tellurantimony (Sb2Te3); r2SCAN+rVV10; mean linear thermal expansion (100 K): 13.8 ppm/K; mean linear thermal expansion (200 K): 15.0 ppm/K; mean linear thermal expansion (300 K): 15.2 ppm/K; mean linear thermal expansion (400 K): 15.3 ppm/K; mean linear thermal expansion (500 K): 15.3 ppm/K; mean linear thermal expansion (700 K): 15.3 ppm/K
1T-Ta2CS2; r2SCAN+rVV10; mean linear thermal expansion (100 K): 4.2 ppm/K; mean linear thermal expansion (200 K): 6.3 ppm/K; mean linear thermal expansion (300 K): 7.3 ppm/K; mean linear thermal expansion (400 K): 7.7 ppm/K; mean linear thermal expansion (500 K): 8.0 ppm/K; mean linear thermal expansion (700 K): 8.2 ppm/K
Ti6C2N [#136]; r2SCAN; mean linear thermal expansion (1000 K): 7.3 ppm/K; mean linear thermal expansion (1300 K): 7.4 ppm/K
Co20Al3B6 [#225]; r2SCAN; mean linear thermal expansion (1000 K): 14.9 ppm/K; mean linear thermal expansion (1300 K): 15.3 ppm/K
fluorite-type PtIn2; r2SCAN; mean linear thermal expansion (100 K): 9.3 ppm/K; mean linear thermal expansion (200 K): 11.2 ppm/K; mean linear thermal expansion (300 K): 11.6 ppm/K; mean linear thermal expansion (400 K): 11.8 ppm/K; mean linear thermal expansion (500 K): 11.9 ppm/K; mean linear thermal expansion (700 K): 12.0 ppm/K
MgZn7O8 [#156]; r2SCAN; mean linear thermal expansion (200 K): 2.2 ppm/K; mean linear thermal expansion (300 K): 4.0 ppm/K; mean linear thermal expansion (400 K): 4.9 ppm/K; mean linear thermal expansion (500 K): 5.4 ppm/K; mean linear thermal expansion (700 K): 5.9 ppm/K; mean linear thermal expansion (1000 K): 6.2 ppm/K
Ca2Mn3O8 [#12]; r2SCAN+U; mean linear thermal expansion (1000 K): 8.9 ppm/K; mean linear thermal expansion (1300 K): 9.0 ppm/K
In4GeS4 [#205]; r2SCAN; mean linear thermal expansion (1000 K): 7.5 ppm/K; mean linear thermal expansion (1300 K): 7.5 ppm/K